DFT results

Within r2SCAN meta-GGA, Hf2TiB4N (R-3m) is found to have a magnetization M of 0.00 Bohr magnetons per atom.

Zn2(BF4)As (Cc) was studied in r2SCAN+rVV10, where its magnetization M equals 0.00 Bohr magnetons per atom.

Zn4GaAl (P-3m1) was studied in r2SCAN meta-GGA, where its calculated density equals 6.55 g/cm^3, its E_coh per atom equals 1.99 eV/atom and its N(E_F) equals 0.298 per eV per atom.

The (100) surface of Tb5O4F7 (Aem2) was studied in r2SCAN meta-GGA, where its surface energy equals 0.92 J m⁻².

Sc4NiB6 (Cmmm) was studied in r2SCAN meta-GGA, where its calculated density equals 4.13 g/cm^3, its formation energy with respect to competing phases equals 50 meV/atom, its E_coh per atom equals 6.04 eV/atom and its N(E_F) equals 0.36 per eV per atom.

Rb4Pt3S5 (Fmmm) was studied in r2SCAN meta-GGA, where its lattice thermal conductivity along the a axis at 300 K from the Boltzmann transport equation with r2SCAN equals 0.95 W/mK, its lattice thermal conductivity along the b axis at 300 K (BTE, r2SCAN) equals 1.61 W/mK, its c-axis lattice thermal conductivity at 300 K from the Boltzmann transport equation with r2SCAN equals 0.54 W/mK, its thermal-conductivity-weighted median phonon mean free path at 300 K from r2SCAN BTE calculations equals 9.9 nm, its isotopically pure average lattice thermal conductivity at 300 K (r2SCAN, BTE) equals 1.04 W/mK and its four-phonon scattering rate of heat-carrying phonons normalized to their total rate at 300 K (Boltzmann equation, r2SCAN functional) equals 13.9 %.

Within DD-r2SCANH, Al3SiP2ON7 (Pm) is found to have a calculated band gap E_g of 5.21 eV.

Within r2SCAN meta-GGA, the (10-10) surface of BaGe3 (P63/mmc) is found to have a surface energy of 0.52 J m⁻².

Within r2SCAN meta-GGA, the (3 1 1) surface plane of Fe3Zn (Fm-3m) is found to have a surface energy of 2.13 J m⁻².

Within Boltzmann equation in PET-MAD, on a structure that the potential relaxed and DFT didn't, LaAl4Ac3O12 (P4/mmm) (temperature: 300, grain: 20) is found to have a 4-phonon scattering normalised by total scattering for heat-transporting modes at 300 K (phonon Boltzmann equation, MLFF) of 4.0 %, a phonon MFP at 50% of cumulative κ_L at 300 K from the Boltzmann transport equation with an MLIP of 26.6 nm, an a-axis lattice thermal conductivity at 300 K (BTE, machine-learned potential) of 11.68 W/mK, a lattice contribution to the thermal conductivity along b at 300 K (Boltzmann transport, ML interatomic potential) of 11.68 W/mK, a c-axis lattice thermal conductivity at 300 K from the Boltzmann transport equation with a machine-learned potential of 10.05 W/mK and an orientationally averaged lattice thermal conductivity κ_lat with grain-boundary scattering (d = 20 nm, T = 300 K, ML potential, BTE) of 5.76 W/mK.

Within an independent-particle absorption spectrum (r2SCAN, shifted to HSE06's gap), ZnBe4(CN2)5 (I-4) (gap: HSE06, wavelength: 355, thickness: 500) is found to have a calculated optical absorption edge minus bandgap of 0.47 eV, a real part of the complex refractive index at 355 nm of 2.03 and an optical birefringence at 355 nm of 0.910.

beta-silver molybdate (temperature: 300) was studied in Boltzmann equation in r2SCAN, where its mean ratio of phonon line width to phonon frequency at 300 K (DFT-BTE, r2SCAN) equals 15.86 %.

Within r2SCAN+rVV10, InGaAlSb3 (Imm2) is found to have a shear modulus of 29 GPa and an E of 73 GPa.

Within r2SCAN+rVV10, Y4Rh3PtBiTe3 (R3m) is found to have a bulk modulus B_0 of 105 GPa.

Within r2SCAN meta-GGA, LiSrS (P4/nmm) is found to have a calculated density of 2.52 g/cm^3, a formation energy with respect to competing phases of 91 meV/atom, an E_coh per atom of 3.66 eV/atom and a N(E_F) of 0.26 per eV per atom.

NaLu6Sn2N9 (P-31m) (carriers: electrons) was studied in HSE06 hybrid DFT, where its smallest HSE06 direct gap between the first and second conduction bands near the band edge (up to 5 eV) equals 1.27 eV and its HSE06 limited electron DOS mass equals 0.96 m_0.

Within r2SCAN+rVV10, SrAs (P-62m) is found to have a shear modulus of 27 GPa and an E of 68 GPa.

HgAsP (Pna2_1) (temperature: 900, bands: hse06, carriers: electrons, doping: 19) was studied in strained cells' levels (r2SCAN, without spin-orbit coupling), where its electron deformation potential equals 3.6 eV.

Within r2SCAN meta-GGA, Zr2AlN (P63/mmc) is found to have a magnetization M of 0.00 Bohr magnetons per atom.

Within r2SCAN meta-GGA, the (10-14) surface plane of Y2CoIrH12 (R-3m) (spin polarisation off) is found to have an ionization energy of 6.32 eV.

Within r2SCAN meta-GGA, BeZnC (F-43m) is found to have a calculated density of 5.18 g/cm^3, a formation energy with respect to competing phases of 544 meV/atom and an E_coh per atom of 3.90 eV/atom.

SnTe (tin telluride) (R3m) was studied in r2SCAN meta-GGA, where its largest eigenvalue of κ_lat (r2SCAN, phonon BTE, T = 300 K) equals 1.94 W/mK.

Within SCAN, GeRu3O8 (Pmmm) is found to have a calculated density of 6.78 g/cm^3.

Within r2SCAN meta-GGA, Bi8TiF6 (P2_1/m) is found to have a calculated density of 7.68 g/cm^3, a formation energy with respect to competing phases of 56 meV/atom and an E_coh per atom of 3.51 eV/atom.

Within Boltzmann equation in r2SCAN+D4, with W's mass set to 96, 3R-tungsten disulfide (R3m) (temperature: 300, mass of: W, mass: 96.0) is found to have a r2SCAN Boltzmann-transport lattice thermal conductivity κ_lat at 300 K, averaged over x, y and z, with the mass of one element artificially changed of 90.77 W/mK, an orientationally averaged lattice thermal conductivity κ_l at 300 K with monoisotopic elements and mass substitution on one species (Peierls–Boltzmann equation, r2SCAN) of 94.98 W/mK, a mean phonon Γ/ω at 300 K (r2SCAN BTE, atomic mass of one species altered) of 0.18 %, an off-diagonal share of the phonon thermal conductivity at 300 K from r2SCAN Boltzmann transport with one atomic species assigned a different mass of 0.02 %, a r2SCAN BTE 4ph share of heat-carrying phonon scattering at T = 300 K with mass substitution on one element of 2.3 % and a mean free path above which phonons carry half of the heat at 300 K (Boltzmann transport equation, r²SCAN, altered mass for one element) of 202.9 nm.

Sr(N3)F (P-6m2) was studied in PBE0, where its clamped-ion dielectric permittivity ε(∞) equals 2.41, its min ω_opt(Γ) equals 91 cm^-1 and its highest zone-centre vibrational frequency including the LO shift equals 2303 cm^-1.

Within time-dependent r2SCAN, wurtzite beryllium sulfide is found to have a TDDFT principal electron energy-loss peak position of 21.2 eV.

VCr (Fd-3m) was studied in OFR2, where its formation energy from the elements equals -0.03 eV/atom.

Ta2O3F3 (R-3m) was studied in r2SCAN meta-GGA, where its current spin polarisation (positive for majority spin) equals 0.00 %, its ω_p,min over all directions equals 2.93 eV, its plasma frequency maximized over polarization directions equals 3.76 eV, its resistivity–mean free path product equals 19.8 10⁻¹⁶ Ω m², its ρλ along the best axis equals 17.9 10⁻¹⁶ Ω m² and its ρλ along the worst axis equals 25.3 10⁻¹⁶ Ω m².

weberite lead antimonate (Ima2) was studied in GGA-PBEsol, where its magnetization M equals 0.00 Bohr magnetons per atom.

Within r2SCAN meta-GGA, the (3 3 1) surface plane of cubic Laves phase LuCo2 is found to have a surface energy of 1.85 J m⁻².

GaN (gallium nitride) was studied in G0W0 with the Wannier-Mott model (from r2SCAN) (remark: with the binding by the Wannier-Mott model), where its calculated optical band gap (G0W0-BSE) equals 3.44 eV and its energy of the lowest-lying direct excitonic state at the G₀W₀+BSE level equals 3.44 eV. When GaN (P63mc) is measured, the band gap is 3.44 eV (wurtzite, 300 K).